DFT results

Slack's formula on r2SCAN+U's elastic constants predicts that Ge1 Mn16 O48 Si15 [P1] has a Slack-model lattice thermal conductivity κ_L at 300 K of 1.9 W/m·K. r2SCAN meta-GGA predicts that Mg2 O7 V2 [P-1] has a net spin moment of 0.00 μ_B/atom. r2SCAN+rVV10 gives Ge1 O2 Y2 [I4/mmm] a modulus of rigidity (G) of 34 GPa and a Young's modulus of 88 GPa. derived from a search for surface states (r2SCAN) gives Al1 Si1 Te1 [R-3m] a semilocal E_g(surface)/E_g(bulk) of 100 %. r2SCAN meta-GGA predicts that Cu1 Ir2 O24 Sr7 Ti6 [Cm] has a ΔH_f of -2.88 eV/atom. r2SCAN+D4 predicts that the (0001) facet of tellurantimony (Sb2Te3) has an ionisation energy of 5.12 eV. r2SCAN meta-GGA gives interstitial Cl in MgCdO2 [R-3m] a net cell magnetic moment change ΔM for one added Cl atom of 1 μ_B. r2SCAN meta-GGA predicts that Pd4Au3Zn [I4/mmm] has a modulus of rigidity (G) of 25 GPa and a Young's modulus of 71 GPa. rev-vdW-DF2 gives Si24TeSe47 [P1] a D_calc of 3.73 g cm⁻³ and an E_hull (compound itself excluded from the hull) of 19 meV per atom. the study of doping limits (r2SCAN, against HSE06's band edges) gives Al1 Cu2 In1 Te4 [I-4] an n-type Fermi-level pinning position below the conduction band edge of 0.68 eV and a p-type Fermi-level pinning energy above the valence-band maximum of -0.25 eV. r2SCAN+rVV10 predicts that Cu3 Mg2 Zn1 [R-3m] has a modulus of rigidity (G) of 46 GPa and a Young's modulus of 120 GPa. HSE06 hybrid DFT predicts that Ni1 O3 Sn1 [R-3] has a maximum local magnetic moment of 1.72 μ_B, a magnetisation μ_0M of 0.00 T and an energetic preference for ferromagnetism over the lowest-lying alternative ordering of -2 meV per magnetic atom.